Bi$_2$InZnCs$_2$ (No. 72)
functional: r2SCAN+rVV10
density: 6.29 g/cm³
energy above competing phases: 29 meV/atom
cohesive energy: 2.23 eV/atom
states at Fermi level: 0.12 per eV per atom

rhodium oxyhydroxide (No. 186), no spin
functional: r2SCAN+rVV10
calculated band gap: 1.49 eV

AgAl4 (R-3m), (10-14) surface
functional: r²SCAN
surface energy: 0.98 J/m²

Ba4Cu3O6(SeO3) (R3m)
functional: r2SCAN+U
density: 6.19 g/cm³
energy above competing phases: 98 meV/atom

Ti$_{11}$Hf$_5$O$_{32}$ (No. 119)
functional: r2SCAN+rVV10
net moment: 0.00 μB per atom

Cr$_2$MoC$_2$ (No. 62)
functional: r²SCAN
energy of formation: -0.01 eV per atom

D019 MgCd3 (P63/mmc)
functional: r2SCAN+rVV10
density: 7.28 g/cm³
cohesive energy: 1.51 eV/atom
states at Fermi level: 0.267 per eV per atom

Bi$_5$Ba$_6$TlCl$_{30}$ (No. 2)
functional: HSEsol
calculated least direct gap: 3.26 eV
calculated band gap with spin-orbit coupling: 2.93 eV
density: 3.88 g/cm³
energy above competing phases: 66 meV/atom

β-silicon nitride
functional: HSE06
calculated least direct gap: 6.01 eV
lab value: Si3N4 (c (cubic), Fd-3m): band gap 4.8 eV

AlLaCaSi (No. 38)
functional: r²SCAN
volume: 26.9 Å³ per atom

α-lithium gallate
functional: an optimally tuned hybrid with spin-orbit coupling
calculated band gap: 7.04 eV
lab value: LiGaO2 (orthorhombic, Pna21): band gap 5.6 eV

Ba3Pb2(BO3)3Br (C2221)
functional: G0W0 from r2SCAN
calculated band gap by G0W0: 5.27 eV

Ir$_3$Ba$_4$Si$_{20}$ (No. 223)
functional: r²SCAN
volume: 20.7 Å³ per atom

Ba$_6$Ge$_3$B$_4$N$_4$ (No. 6)
functional: r2SCAN+rVV10
volume: 24.0 Å³ per atom

half-Heusler zirconium nickel tin
functional: the study of doping limits (r2SCAN+rVV10, against HSE06's band edges)
p-type doping limit above the valence-band top: -0.47 eV
n-type doping limit below the conduction-band bottom: -1.04 eV

Be$_2$Hg$_{16}$GdLiSe$_{20}$ (No. 1), (010) face
functional: r2SCAN+rVV10
remark: perhaps lowered by a distortion
surface energy: 0.40 J/m²

Y5Ge4Se14 (P-1)
functional: r2SCAN+rVV10
calculated band gap: 0.00 eV

Ir2Ga (P2/m)
functional: r²SCAN
shear modulus: 105 GPa
Young's modulus: 280 GPa

Na$_2$Ge$_2$Se$_5$ (No. 33)
functional: a fit to the RPA's screening (on r2SCAN's bands)
inverse range of the screening: 1.14 Å⁻¹

Ba2Sn2Bi (Cmmm)
functional: r2SCAN+rVV10
density: 6.62 g/cm³
energy above competing phases: 36 meV/atom
cohesive energy: 3.63 eV/atom
states at Fermi level: 0.32 per eV per atom

Al$_3$Hf$_7$B$_{20}$ (No. 191), element: Al
functional: r²SCAN
surface energy of the lowest termination of the easiest face: 1.23 J/m²
work function of the lowest termination of the easiest face: 4.63 eV
share of Al in the easiest face as seen from above: 95 %

Ge2P2S6 (R-3)
functional: r2SCAN+rVV10
volume: 22.1 Å³ per atom

Si9O4N6 (P21)
functional: HSE06
calculated least direct gap: 2.73 eV

MgScInSe4 (Imma)
functional: HSE06
calculated band gap: 1.65 eV

Al$_2$Mn$_3$Si$_4$ (No. 5)
functional: r²SCAN
bulk modulus: 179 GPa

Ta$_2$Ru$_2$LaCaBa$_2$O$_{12}$ (No. 134)
functional: r²SCAN
remark: the magnetic order is undecided
net moment: 0.05 μB per atom

Cu$_{21}$Mn$_3$Si$_3$O$_{32}$P$_5$ (No. 1)
functional: r²SCAN
bulk modulus: 71 GPa

Nb$_4$Cu$_5$O$_{12}$ (No. 12)
functional: r²SCAN
bulk modulus: 120 GPa

Al1 As1 O6 Ti1 (C2)
functional: HSE06
energy of formation: -2.41 eV per atom

IrNi$_3$O$_4$ (No. 221)
functional: r²SCAN
bulk modulus: 216 GPa

bismuth titanate (No. 9)
functional: HSE06
calculated band gap: 3.79 eV
lab value: Bi4Ti3O12 (phase not stated): band gap 3.2 eV

SnGe$_2$ (No. 164), (10$\bar{1}$4) face
functional: r²SCAN
surface energy: 0.86 J/m²